Simulation summary

| compound | symmetry | functional | result |
|---|---|---|---|
| LaMgNi10 | Pmmm, #47 | r2SCAN meta-GGA | saturation magnetic polarisation Js 0.34 T; electron spin polarisation at εF -59 % |
| RbNiUS3 | Cmcm, #63 | r2SCAN meta-GGA | saturation magnetic polarisation Js 0.080 T; electron spin polarisation at εF 100 % |
| GdZnGa | P63/mmc, #194 | r2SCAN meta-GGA | saturation magnetic polarisation Js 1.41 T; electron spin polarisation at εF -1 % |
| Ti4Fe3Pd | P4/mmm | r2SCAN meta-GGA | saturation magnetic polarisation Js 0.15 T; electron spin polarisation at εF -4 % |
| MgRu2Sn | P4/mmm | r2SCAN meta-GGA | saturation magnetic polarisation Js 0.074 T; electron spin polarisation at εF -17 % |
| AmHf(BO3)2 | R-3c | r2SCAN meta-GGA | saturation magnetic polarisation Js 0.67 T |
| BaAg2VSe3S | P1 | r²SCAN+rVV10 | saturation magnetic polarisation Js 0.061 T; electron spin polarisation at εF 68 % |
| Nb3VMn4 | P4/mmm, #123 | r2SCAN meta-GGA | saturation magnetic polarisation Js 0.22 T; electron spin polarisation at εF 36 % |
| Sc2ZrAl3 | Imma, #74 | r2SCAN meta-GGA | saturation magnetic polarisation Js 0.083 T; electron spin polarisation at εF 28 % |
| CuCoAlO4 | P4122, #91 | r²SCAN+U | saturation magnetic polarisation Js 0.18 T; electron spin polarisation at εF -100 % |
| Ba8Au2O | C2/m, #12 | r²SCAN+rVV10 | saturation magnetic polarisation Js 0.043 T; electron spin polarisation at εF -13 % |
| Cs2CoTeO6 | C2/m, #12 | r²SCAN+U | saturation magnetic polarisation Js 0.063 T |
| FeV3S6 | R-3 | r2SCAN meta-GGA | saturation magnetic polarisation Js 0.068 T; electron spin polarisation at εF 100 % |
| Mn4Ir2GaSi | P-4m2 | r2SCAN meta-GGA | saturation magnetic polarisation Js 0.10 T; electron spin polarisation at εF 78 % |
| FeRh18Zn10B8 | P4/mbm, #127 | r2SCAN meta-GGA | saturation magnetic polarisation Js 0.12 T; electron spin polarisation at εF -2 % |
| Rb2CeU2S6 | C2/m, #12 | r²SCAN+rVV10 | saturation magnetic polarisation Js 0.20 T; electron spin polarisation at εF 100 % |